r²SCAN run on Si(100)-(2×1), with one NH2 and one H on each dimer, and every NH2 on the same side of the row, recoil ejection of NH2 from the surface, recoil group: whole NH2, direction: outward normal, surface attachment: 1 N-Si bond, depth of group's N below highest atom: 0.61 Å, cell: 1.18 nm², temperature: 0 K (remark: Bader's method divides the host's own bonds unreliably) finished: mean Bader charge ⟨q_Si⟩ of its bonding partners before the recoil = 0.86 e